- a 5-layer stack of BN in Ab Bc Ca Ab Bc stacking, sites lettered from the bottom, anions in capitals: DFT (LDA) (remark: not checked against measurements; the LDA lacks long-range dispersion) interlayer binding energy (per interface) 10.27 meV/Å²
- a bilayer of α-In2Se3 (fourfold side down) on α-In2Se3 (fourfold side up) sliding from AcBbA BaAcB to AcBbA CbBaC stacking, sites lettered from the bottom, anions in capitals: optB86b-vdW (remark: not checked against measurements; sensitive to the choice of valence shells) interlayer binding energy (in AcBbA CbBaC stacking) 19.14 meV/Å², peak interlayer shear stress (out of AcBbA CbBaC stacking) 371 MPa
- an antiparallel bilayer of GaS sliding from AbbA BaaB to AbbA CbbC stacking, sites lettered from the bottom, anions in capitals: DFT (LDA) (remark: not checked against measurements; the LDA lacks long-range dispersion) interlayer binding energy (in AbbA BaaB stacking) 8.48 meV/Å²
- MoS2 monolayer on a polar CuInP2S6 monolayer, 2×2 MoS2 on the Cu side of a 1×1 polar layer strained to match, P toward MoS2: rev-vdW-DF2 (remark: not checked against measurements) interlayer binding energy 18.08 meV/Å², interlayer spacing between the facing atomic planes 3.240 Å, electrostatic potential step (vacuum above minus below) 0.360 V
- parallel bilayer of PtSe2 sliding from AbC AbC to AbC BcA stacking, anion positions in capital letters, lowest atomic plane first: DFT (LDA) (remark: not checked against measurements; rough, as the gap is nearly or fully closed; the LDA lacks long-range dispersion) interlayer binding energy (in AbC AbC stacking) 20.87 meV/Å²
- WSe2 with 4 layers stacked AbA, CaC, AbA, BaB from the bottom up, anion positions in capital letters, lowest atomic plane first: r2SCAN+rVV10 (remark: not checked against measurements) interlayer binding energy (per interface) 22.03 meV/Å², electrostatic potential step (vacuum above minus below) -0.4 mV, out-of-plane 2D polarization (positive upward) -0.004 pC/m
- parallel bilayer of ZrSe2 sliding from AbC AbC to AbC BcA stacking, anion positions in capital letters, lowest atomic plane first: r2SCAN+rVV10 (remark: not checked against measurements) interlayer binding energy (in AbC AbC stacking) 17.78 meV/Å², sliding barrier (out of AbC AbC stacking) 31.68 meV per unit cell, sliding barrier per area (out of AbC AbC stacking) 2.544 meV/Å², sliding barrier (out of AbC BcA stacking) 3.50 meV per unit cell, peak interlayer shear stress (out of AbC AbC stacking) 464 MPa
- a stack of MoS2, MoS2 and WS2 (bottom to top) in AbA CaC AbA stacking, sites lettered from the bottom, anions in capitals, strained to a common lattice: DFT (LDA) (remark: not checked against measurements; the LDA lacks long-range dispersion) interlayer binding energy (per interface) 12.52 meV/Å²
- 3-layer MoSe2 with AbA BcB CaC stacking, anion positions in capital letters, lowest atomic plane first: DFT (LDA) (remark: not checked against measurements; the LDA lacks long-range dispersion) interlayer binding energy (per interface) 12.98 meV/Å²
- bilayer of PtSSe (S-Pt-Se from the bottom) on H-MoTe2 sliding from AbA BcA to AbA CaB stacking, sites labeled bottom to top, uppercase for anions and lowercase for cations, strained to the same lattice parameter: optB86b-vdW (remark: not checked against measurements; sensitive to the choice of valence shells) interlayer binding energy (in AbA BcA stacking) 26.51 meV/Å², sliding barrier (out of AbA BcA stacking) 40.27 meV per unit cell, sliding barrier per area (out of AbA BcA stacking) 3.651 meV/Å², sliding barrier (out of AbA CaB stacking) 17.45 meV per unit cell, peak interlayer shear stress (out of AbA BcA stacking) 832 MPa